First-principles data

crystal  space group  functional  E_mix (ref. NbB and VB, both Cmcm) [meV/atom]
NbVB2  Pm  PET-MAD-S 1.6 (machine-learned potential)  64.38